Simulation summary

Formula	Symmetry	Case	Functional	Remark	Result	lab value
ordered Sc0.5In0.25Al0.25N	R-3m, rhombohedral	-	hybrid DFT (HSE06)	-	calculated bandgap energy 2.54 eV	-
Zr4ZnC2Sb	P-6m2	-	hybrid DFT (HSE06)	-	volume per atom 17.4 Å³ per atom	-
AuAg9	P4/mmm, tetragonal	-	DFT (LDA)	doubtful	density of states within about 0.2 eV of the Fermi energy 0.243 states/eV per atom	-
Sr4OSe3	R-3m	-	GW (G0W0@r2SCAN)	-	calculated minimum vertical band gap 4.038 eV	-
HgIn4As4Se	R3m	-	DFT (PBEsol)	-	isotropic shear modulus μ (Hill approximation) 23.57 GPa; VRH Young's modulus 61.80 GPa; elastic constant C11 90.50 GPa; elastic constant C12 38.11 GPa; elastic constant C13 33.53 GPa; elastic constant C33 99.18 GPa	-
HfZr2SiO8	I-42m	at 15 GPa	DFT (r2SCAN)	-	static relative permittivity 18.7	-
GaHg2AgS4	I-42m, tetragonal	-	r2SCAN+SOC	-	ΔHf -0.45 eV/atom	-
kesterite CZTSe	-	under biaxial strain of -0.5% in the (100) plane	hybrid DFT (HSE06)	-	calculated minimum vertical band gap 0.903 eV; ΔE vs. the undeformed cell 0.307 meV/atom; mean in-plane normal stress in the tension-positive convention -0.361 GPa	unstrained Cu2ZnSnSe4 (kesterite, I-4): band gap = 1.0 eV (approximate value)
Zr3Nb3Ir2	R32	on the lattice of Ti3Nb3Ir2	OFR2	-	density of states within about 0.2 eV of the Fermi energy 0.731 states/eV per atom	-
Nb2InLuO8	Cm, monoclinic	-	rev-vdW-DF2	doubtful: it includes the strain energy of another functional's geometry	ΔHf -2.73 eV/atom	-
ordered Hf1.5Zr0.5CS	P3m1, trigonal	-	WC	doubtful: it includes the strain energy of another functional's geometry	ΔHf -1.46 eV/atom	-
Mn2SrBa2O8	R-3m, rhombohedral	-	optB88-vdW+U	-	highest spin moment of any atom 1.846 μ_B	-
La2SbSe	R-3m, rhombohedral	-	DFT (r2SCAN)	-	ρ(300 K) 27.8 μΩ cm	-
SrCd2F6	P-31m	-	vdW-DF-cx	-	bulk modulus B 65 GPa	-
Mo3Ir	Pm-3n	at 2.5 GPa	BEEF-vdW	-	density of states within about 0.2 eV of the Fermi energy 1.177 states/eV per atom	-
SnGe2As3	Cm, monoclinic	-	optB88-vdW	-	ΔHf -0.04 eV/atom	-
CuPt2Hf	I4/mmm, tetragonal	-	PET-OMAD-S (machine-learned potential)	-	elastic constant C44 103.3 GPa; Poisson's ratio (Voigt–Reuss–Hill average) 0.328; longitudinal sound speed in the polycrystalline material 4.285 km s⁻¹; vt (polycrystal) 2.168 km s⁻¹; elastic-constant Debye temperature TD 292.2 K	-
NaK2H2F	Cm, monoclinic	under biaxial strain of -1.2% in the (001) plane	DFT (PBEsol)	-	volume per atom 17.9 Å³ per atom	-
AlZr2Hf	P4/mmm, tetragonal	-	SevenNet-l3i5 (machine-learned potential)	-	elastic constant C44 34.85 GPa; Poisson's ratio (Voigt–Reuss–Hill average) 0.371; longitudinal sound speed in the polycrystalline material 4.307 km s⁻¹; vt (polycrystal) 1.953 km s⁻¹; elastic-constant Debye temperature TD 238.0 K	-
SiO2 (silica)	C2, monoclinic	under biaxial strain of -1.6% in the (010) plane	hybrid DFT (HSE06)	-	a 5.021 Å; lattice parameter b 8.736 Å; cell parameter along the c axis 8.231 Å; density 2.212 g cm⁻³; mean nearest-neighbour distance 1.607 Å; distance from silicon to the closest atom in its first coordination shell 1.603 Å	unstrained SiO2 (phase not stated): density = 2.65 g/cm³ (crystalline)
cadmium silicon phosphide chalcopyrite	-	under biaxial strain of -1.5% in the (001) plane	DFT (PBEsol)	-	volume per atom 20.7 Å³ per atom	-
ordered W0.5Mo0.5	Cmmm, orthorhombic	-	LDA (VWN)	-	density of states within about 0.2 eV of the Fermi energy 0.563 states/eV per atom; mean magnitude of the group velocity on the Fermi surface 7.617 10⁵ m/s	-
BiInBa	P3m1, trigonal	-	DFT (PBEsol)	-	directional harmonic mean hole mass ⟨1/mh*⟩⁻¹ 0.288 m₀; isotropic shear modulus μ (Hill approximation) 14.26 GPa; VRH Young's modulus 37.09 GPa; elastic constant C11 59.63 GPa; elastic constant C12 22.12 GPa	-
LaAl2Ge2	P-3m1	-	rev-vdW-DF2	-	density of states within about 0.2 eV of the Fermi energy 0.360 states/eV per atom	-